Calculated properties

Q: What does rev-vdW-DF2//r²SCAN+rVV10 give for the reaction [C2H3O2]* + Ru(tmm)(CO)3 → [C2H3O2]Ru(tmm)(CO)2* + CO (Ru(tmm)(CO)3 = tricarbonyl(trimethylenemethane)ruthenium) at a full inhibitor layer of acetic acid (bound by AcOH → C2H3O2* + ½ H2; 6.8 per nm²) on clean cobalt (0001) surface (1.47 nm² cell) (remark: not checked against measurements; from a constrained structure, not a true saddle)?
A: The ΔE_TS (vs. separated reactants) is 1.77 eV and the reaction barrier from the adsorbed state is 2.19 eV.

Q: What does r²SCAN-D4//PBE0-D3(BJ) give for the gas-phase reaction MoF2Cl3 → MoF2Cl2 + Cl?
A: The DH_298 (bond dissociation enthalpy) is 255.8 kJ mol⁻¹.

Task: estimate the HSE06 result for the peroxide state of self-trapped holes (charge +2) in amorphous In-Ga oxide with cation ratio In:Ga = 1:1 (on atoms within a few Å of an O site at the top of the valence band, originally bonded to Ga at 1.87 Å, In at 2.04 Å, In at 2.23 Å, Fermi level at the conduction band minimum, against the perfect film) (remark: a learned potential made the glass; not checked against measurements, and a related check on crystals missed; one site in one model).
Answer: defect formation energy E^f[X^q] for q = +2 2.29 eV

Task: estimate the PBEsol result for rutile TiO₂ with 2 Ti replaced by Mg and 4 by Ta in a supercell of 12 formula units (lowest arrangement found, stress-free, space group Cmmm, the ideal rutile cell's axes a ≤ b) (remark: the same calculation in r2SCAN+rVV10 missed its lab check; undoped rutile TiO2 comes out much too soft).
Answer: soft TO mode frequency for E ∥ a 45 cm⁻¹, soft-mode frequency (E ∥ b) 45 cm⁻¹, soft-mode frequency (E ∥ c) 90 cm⁻¹, soft-mode fraction of the ionic dielectric tensor component ε_ion,aa 0.63, b-axis soft-mode contribution normalized to the b-axis ionic dielectric constant 0.63 and relative weight of the soft mode in the phonon part of the permittivity (E ∥ c) 0.75

Task: estimate the HSE06 (partly with r²SCAN force constants) + T-matrix and Boltzmann transport result for the point defect Be_C in 3C-SiC (neutral, 2 unpaired electrons, 1e20 defects/cm³) (remark: the same calculation in r2SCAN missed its lab check; leaves out scattering by the defect's spin or reorientation; may not be converged in the phonon mesh; from a small supercell, whose images affect the defect strongly).
Answer: loss of lattice thermal conductivity (LTC) at room temperature 67 % and excess thermal resistivity at room temperature 3.8 m K/kW

Q: What does r²SCAN+rVV10 give for the reaction HfCl4 → HfCl3* + Cl* at a full inhibitor layer of 1,2,4-triazole (bound by triazole → C2H3N3*; 2.7 per nm²), less one molecule per cell, on clean tungsten (110) surface (1.48 nm² cell) (remark: an unconfirmed saddle)?
A: The transition-state Hf–Cl distance (reacting atoms) is 3.65 Å and the transition-state Cl–W distance (reacting atoms) is 2.55 Å.

Task: estimate the RPBE-D3//r²SCAN+rVV10 result for SiMe2(NMe2)2 adsorbed on amorphous SiO2 with 2.1 OSiMe3 and 2.1 OH per nm² (coverage 0.69 per nm², intact) (remark: not checked against measurements; one small patch, and a learned potential made the glass; the surface is metastable, as it has a lower form).
Answer: adsorption energy, negative when adsorption is favourable -0.66 eV

Q: What does rev-vdW-DF2//r²SCAN+rVV10 give for wurtzite-type ZnO(0001) after fluorination to 5.6 bridge-bonded F nm⁻² and subsequent adsorption of 0.9 HF nm⁻² (1.08 nm² cell) (remark: a rebuilt layer, which a real surface needn't reach; the polar slab has an unscreened field)?
A: The vacuum level shift relative to the unmodified surface, referenced to the electrostatic potential deep in the slab is -0.25 eV.

Task: estimate the HSE06 on r²SCAN geometries result for an O atom (bonded to 1 In and 2 Ga; 3.35 Å from the defect) at an O vacancy holding two H (charge +2; as one H on metal and a hydroxyl; the missing O was bonded to 1 In and 2 Ga; nearest metals Ga at 1.8 Å, In at 2.1 Å, Ga at 2.2 Å, In at 3.3 Å and Ga at 3.6 Å) in amorphous indium-gallium oxide (1:2 In:Ga) (remark: such values missed their lab check; a learned potential made the glass; the structure isn't a minimum in HSE06).
Answer: ¹⁷O NMR quadrupolar coupling parameter C_Q 4.76 MHz

Task: estimate the PBEsol result for the band of the bend of GeH bonded to three Ge (2 modes per cell) at the reacting site after the step Si2H6(g) → Si2H5* + H* (at neighbouring atoms of two dimers in one row (bare Ge and bare Ge)) on clean (2 × 1) Ge(001) surface (2.6 nm² cell) (remark: not checked against measurements; the product may have lower forms).
Answer: IR intensity per cell with the field normal to the surface 0.2 km/mol

Task: estimate the rev-vdW-DF2 on r²SCAN+rVV10 geometries result for the reaction Si-N + NH3 → Si-NH2 + H-N of one molecule with one Si-N bond in Si₄₆N₃₂C₂₆H₂₈ model of a-SiCN:H at 21 at% H (at one 1.81 Å bond picked as typical, with the attacked Si bonded to 3 N and 1 C, and the leaving N to 3 Si at angles of 113° and 121° to the bond) (remark: barely checked against measurements; the glass is a bond-switching model; other bonds change too; this glass's gap and easiest reactions may be those of defects; probably about 0.2 eV too low, to judge by coupled cluster on molecules; the search may have missed a lower form).
Answer: TS energy (relative to the isolated molecule and bare glass) 2.46 eV and barrier to reaction from the molecule's energetically most favourable state beside the bond 2.06 eV

Q: What does ωB97M-V/SMD//B3LYP-D4 give for Ga–P bond scission in Ga(OH)₂(H₂O)-PH₂, a molecular model of GaP, via acidic hydrolysis with H₃O⁺ in water (3 further explicit waters, etchant at 1 mol/L, hydrolysis) (remark: this method missed its lab check; includes the metal's uptake of water; the metal may hold too few waters)?
A: The electronic energy of the reactant complex relative to the isolated reactants is -90.4 kJ mol⁻¹, the electronic energy of the first transition state relative to the separated reactants (H transfer) is -9.9 kJ/mol, the electronic energy of the intermediate relative to the separated reactants (with the bond whole and no new group other than water on the metal) is -57.7 kJ/mol, the electronic energy of TS2 (Ga-P bond cleavage) relative to the separated reactants is -64.3 kJ mol⁻¹ and the ΔE_el(separated reactants → product complex) is -67.4 kJ mol⁻¹.

Task: estimate the RPBE//rev-vdW-DF2 result for the reaction Ru(cymene)(chd)* → Ru(cymene)* + chd* on Ru(0001) precovered with 0.6 cymene per nm² (1.59 nm² cell, chd: 1,3-cyclohexadiene, cymene: p-cymene) (remark: DFT didn't follow the whole path; the saddle is mainly another motion than the bond's breaking).
Answer: apparent activation barrier, referenced to the gas-phase reactant 5.57 eV

Task: estimate the RPBE//rev-vdW-DF2 result for the step in which adsorbed Al(CH₃)₂Cl₂ and adsorbed RhCl₂ react to give adsorbed Al(CH₃)Cl₂ and adsorbed Rh(CH₃)Cl₂ on Al/Rh-terminated RhAl(110) (remark: this method puts whole depositions too far uphill).
Answer: ΔE_r (each adsorbed species calculated separately) -0.09 eV

Task: estimate the HSE06 result for the point defect C_O in baddeleyite-type HfO₂ (on the O site with 3 Hf neighbours at a mean 2.08 Å, net spin 1 μB at charge +5 and 0 μB at charge +4) (remark: it has rearranged away from the named sites; one charge is never the lowest (negative U); other motions may carry the capture; one vibration describes it poorly; from an extrapolated curve; such barriers missed their lab check, and real ones can be far lower).
Answer: Marcus barrier for electron capture in charge state +5 0.24 eV

Q: What does HSE06 + transition-state theory with r²SCAN prefactors give for H_i defect in amorphous In-Ga-Zn oxide, cation ratio In:Ga:Zn = 5:1:6 (mean over sites) (remark: a learned potential made the glass; not checked against measurements; only 8 of 28 sites gave a value; in r2SCAN it would probably ionise first at some sites; a larger cell would probably lower r2SCAN's barrier at most sites)?
A: The log10 of the hop rate (s⁻¹) for the lowest-barrier jump of metal-bound H to form a hydroxyl, charge state -1, 100 °C is -2.4, the log10 of the hop rate (s⁻¹) for the lowest-barrier jump of metal-bound H to form a hydroxyl, charge state -1, 250 °C is 2.0 and the log10 of the hop rate (s⁻¹) for the lowest-barrier jump of metal-bound H to form a hydroxyl, charge state -1, 400 °C is 4.6.

Q: What does transition-state theory on rev-vdW-DF2//r²SCAN+rVV10 give for the reaction SiH3CH3(g) → SiH2CH3* + H* (dissociative adsorption) at facing atoms of two dimer rows (bare Si and bare Si) on clean Si(001)-2×1 (2.36 nm² cell) (remark: r2SCAN+rVV10 missed its lab check on barriers; a lower path may exist; a state with two lone dangling bonds may have a lower, spin-polarized form)?
A: The decadic logarithm of the rate per available site in 1/s, from the gas phase over the barrier, at 1 Torr and 400 °C is 4.7, the decadic logarithm of the rate per available site in 1/s, from the gas phase over the barrier, at 1 Torr and 600 °C is 4.0, the decadic logarithm of the rate per available site in 1/s, from the gas phase over the barrier, at 1 Torr and 800 °C is 3.6, the decadic logarithm of the rate per available site in 1/s, from the gas phase over the barrier, at 1 Torr and 1000 °C is 3.4, the log10(k/s⁻¹) from the adsorbed state at 400 °C is 11.7 and the log10(k/s⁻¹) from the adsorbed state at 600 °C is 11.8.

Task: estimate the LAK + Boltzmann transport with a constant mean free path result for Ti3SiC2 (P63/mmc) (r2SCAN structure) (remark: the same calculation in r2SCAN missed its lab check).
Answer: ordinary low-field Hall coefficient R_H for B ∥ a at 295 K (negative for electrons) -3.09 ×10⁻¹⁰ m³/C, ordinary weak-field Hall coefficient at 295 K with the field along the c axis (negative for electron-like carriers) 1.73 ×10⁻¹⁰ m³/C and ordinary R_H at 295 K (low-field limit, directional average, negative if electron-like) -1.48 ×10⁻¹⁰ m³/C

Task: estimate the LAK on r²SCAN geometries result for an O atom (bonded to 3 Ga; 3.74 Å from the defect) at interstitial H (charge +1; as a hydroxyl; nearest metals Ga at 2.5 Å, Zn at 2.6 Å, Ga at 2.8 Å, Ga at 3.4 Å and Zn at 3.5 Å) in amorphous gallium-zinc oxide (5:1 Ga:Zn) (remark: such values missed their lab check; a learned potential made the glass; includes a lasting rearrangement of the glass).
Answer: ¹⁷O NMR quadrupolar coupling parameter C_Q 5.26 MHz

Q: What does RPBE//rev-vdW-DF2 give for Cl-covered Al₃Ta(110) surface with Al termination (atomic Cl adlayer) (1.4 nm² cell) (remark: not checked against measurements; the surface itself rearranges)?
A: The E_f per adsorbate at 7.2 nm⁻² (average, referenced to Cl₂(g)) is -1.93 eV, the E_f per adsorbate at 8.6 nm⁻² (average, referenced to Cl₂(g)) is -1.85 eV and the E_f per adsorbate at 10.0 nm⁻² (average, referenced to Cl₂(g)) is -1.73 eV.

Q: What does B2GP-PLYP-D3(BJ)//ωB97X-D3(BJ) give for the gas-phase dissociative ionization e⁻ + Mo(iPrCp) → Mo + iPrCp⁺ (rearranged) + 2 e⁻ (remark: not checked against measurements)?
A: The 0 K thermochemical limit for the reaction is 9.45 eV.

Task: estimate the B3LYP-D4/C-PCM result for the transition state in the aqueous oxidation of the Ge-Ge bond of GeH2(GeH3)-GeH3 (a cluster model of germanium) by HOCl (3 further explicit waters, etchant at 1 mol/L, one-step oxidation; at this point: 2 Ge-O bonds form, Ge-Ge breaks, O-Cl breaks and H transfer).
Answer: distance between the central Ge and the leaving Ge 2.595 Å, imaginary frequency magnitude 419 cm⁻¹, d(Ge–O) of the forming bond 2.372 Å and angle θ between the incipient bond and the bond to the leaving group (LG) 57 degrees

Q: What does CCSD(T)//ωB97X-D3(BJ) give for the gas-phase ion-pair formation e⁻ + AlH(OMe)2 → Al(OMe)2⁺ + H⁻ + e⁻ (remark: not checked against measurements)?
A: The 0 K thermochemical limit for the reaction is 9.76 eV.

Task: estimate the r²SCAN+rVV10 result for one Pb atom on free-standing monolayer h-BN with a four-atom hole (one N and its three neighbours) (where it lands).
Answer: Bader charge on the Pb atom 1.23 e, local magnetic moment on the Pb atom from Hirshfeld partitioning 0.00 μ_B, net spin moment 0 μ_B and shortest Pb-N distance 2.19 Å